Simulation summary

RPBE//rev-vdW-DF2 predicts that the reaction Hf(NH2)I2* → Hf(HI)(NH)I* on Hf/N-terminated HfN(100) (remark: the program warned about an electronic state) has an activation energy (Ea) relative to the adsorbed reactant state of 2.03 eV.

RPBE//rev-vdW-DF2 predicts that the reaction H2* → 2 H* on Rh(111) precovered with 9.9 CO per nm² (1.01 nm² cell) (remark: the reactant is unbound in this method, so this means little) has an activation energy (Ea) relative to the adsorbed reactant state of 0.11 eV.

RPBE//rev-vdW-DF2 predicts that the elementary step *HBr → *Br + *H on the Al-terminated (110) surface of Al₃Ti has an activation energy (Ea) relative to the adsorbed reactant state of 0.16 eV and an ETS − E(gas-phase reactant) of 0.15 eV.

optB88-vdW//rev-vdW-DF2 predicts that decomposition of adsorbed Ti(NH₂)I₄ to adsorbed TiI₄ and adsorbed NH₂ on N/Ti-terminated TiN(100) (remark: the same calculation in rev-vdW-DF2 missed its lab check; the top lies below the separated reactants or products) has an activation energy (Ea) relative to the adsorbed reactant state of 1.09 eV.

optB88-vdW//rev-vdW-DF2 predicts that the reaction MoH2Cp2* → MoH2(cyclo[CCHCHCHCH])(Cp)* + H* on Mo(110) precovered with 1.7 (Cp) per nm² (1.75 nm² cell) (remark: the same calculation in rev-vdW-DF2 missed its lab check on clean surfaces' barriers) has an activation energy (Ea) relative to the adsorbed reactant state of 1.00 eV and an ETS − E(gas-phase reactant) of -2.99 eV.

rev-vdW-DF2 predicts that the NiSi(010) surface step SiH₂I₂(ad) → SiHI₂(ad) + H(ad) (Ni/Si-terminated, cell edges b < a < c) (remark: this method missed its lab check) has an activation energy (Ea) relative to the adsorbed reactant state of 0.06 eV and an ETS − E(gas-phase reactant) of -1.24 eV.

r2SCAN+rVV10//rev-vdW-DF2 predicts that the reaction CH3C(C)CCCH3* → 2 CH3CC* on Ru(10-11) (remark: the same calculation in rev-vdW-DF2 missed its lab check) has an activation energy (Ea) relative to the adsorbed reactant state of 0.81 eV.

r2SCAN+rVV10//rev-vdW-DF2 predicts that loss of one I atom from adsorbed SiI₃OH to the surface, forming SiI₂OH* and I*, on Si-terminated MoSi₂(112) in the tetragonal phase (remark: the same calculation in rev-vdW-DF2 missed its lab check) has an activation energy (Ea) relative to the adsorbed reactant state of 0.48 eV and an ETS − E(gas-phase reactant) of -0.41 eV.

r2SCAN+rVV10//rev-vdW-DF2 predicts that *SiBrCl₃ → *SiBrCl₂ + *Cl on C54-TiSi₂(111) (Si-terminated) (remark: the same calculation in rev-vdW-DF2 missed its lab check) has an activation energy (Ea) relative to the adsorbed reactant state of 0.70 eV and an ETS − E(gas-phase reactant) of 0.28 eV.

RPBE//rev-vdW-DF2 gives the reaction Pt(MeCp)(CH2)(CH3)2* → Pt(MeCp)(CH3)2* + CH2* on Si-terminated PtSi(011) (axes b < a < c) (remark: the barrier may be far too high, as the path may not begin at the reactant's lowest pose) an activation energy (Ea) relative to the adsorbed reactant state of 0.99 eV.

rev-vdW-DF2 predicts that CH₃NH₂* → CH₃NH* + H* on the Al-terminated θ-CuAl₂(001) surface (remark: this method missed its lab check) has an activation energy (Ea) relative to the adsorbed reactant state of 0.90 eV and an ETS − E(gas-phase reactant) of -0.22 eV.

optB88-vdW//rev-vdW-DF2 gives Ta(HI)(NH)* decomposition to Ta(NH)* and HI* over the N-terminated (101̄1) facet of epsilon-TaN (remark: the same calculation in rev-vdW-DF2 missed its lab check) an activation energy (Ea) relative to the adsorbed reactant state of 0.74 eV.

RPBE//rev-vdW-DF2 gives the reaction AlCpCl2* → AlCl2* + (Cp)* on Al-terminated γ-TiAl(110) an activation energy (Ea) relative to the adsorbed reactant state of 0.40 eV and an ETS − E(gas-phase reactant) of -0.42 eV.

rev-vdW-DF2 predicts that the reaction CH3CH(CH3)CH(CH3)CH3* → CH3CH(CH3)C(CH3)CH3* + H* on Ru/Si-terminated CsCl-type RuSi(110) (remark: this method missed its lab check; the barrier may be too low, as DFT didn't follow the whole path) has an activation energy (Ea) relative to the adsorbed reactant state of 1.37 eV and an ETS − E(gas-phase reactant) of 0.77 eV.

r2SCAN+rVV10//rev-vdW-DF2 gives the reaction cyclo[CCCHCHCHCH]* → cyclo[CCCCHCHCH]* + H* on Ir(111) (remark: the same calculation in rev-vdW-DF2 missed its lab check) an activation energy (Ea) relative to the adsorbed reactant state of 1.09 eV.

rev-vdW-DF2 gives MoO(NH₂)(OH)*-to-MoO(H₂O)(NH)* conversion on Mo/N-terminated beta-Mo₂N(001) (remark: this method missed its lab check) an activation energy (Ea) relative to the adsorbed reactant state of 1.32 eV.

optB88-vdW//rev-vdW-DF2 gives the reaction AlH3(N(CH3)3)* → AlH3* + N(CH3)3* on Al/Ni-terminated NiAl(110) precovered with 1.8 (Cp) per nm² (1.64 nm² cell) (remark: the same calculation in rev-vdW-DF2 missed its lab check on clean surfaces' barriers; only an estimate, as no saddle converged) an activation energy (Ea) relative to the adsorbed reactant state of 0.74 eV and an ETS − E(gas-phase reactant) of -1.06 eV.

r2SCAN+rVV10//rev-vdW-DF2 predicts that the reaction CHCOH* → CCOH* + H* on Cu(111) (remark: the same calculation in rev-vdW-DF2 missed its lab check) has an activation energy (Ea) relative to the adsorbed reactant state of 1.82 eV and an ETS − E(gas-phase reactant) of -0.59 eV.

r2SCAN+rVV10//rev-vdW-DF2 predicts that the reaction CNH2* → CNH* + H* on Al-terminated Al3Ta(110) (remark: the same calculation in rev-vdW-DF2 missed its lab check) has an activation energy (Ea) relative to the adsorbed reactant state of 1.31 eV.